First-principles data

Formula, Symmetry, System, Method, Remark, Result
monoclinic ZrO2, P21/c, "Cu on Zr's site, charge 0, spin 1/2, about C1 symmetry, nucleus: Zr with 7 O at 2.08 to 2.18 Å, 2.08 Å from the atom with the most spin", PBEsol on HSE06 geometries, not checked against measurements, CQ(⁹¹Zr) -38.7 MHz
HfZrO4, Pc, "F on O's site next to interstitial H, polar orthorhombic phase, Hf and Zr in alternate (001) planes, charge +1, spin 1/2, on the O site with 1 Hf and 2 Zr at a mean 2.11 Å, about C1 symmetry, nucleus: Zr with 7 O at 2.07 to 2.21 Å, 3.34 Å from the atom with the most spin", HSE, not checked against measurements; this charge is never the stable one, CQ(⁹¹Zr) 14.4 MHz; asymmetry parameter η 0.76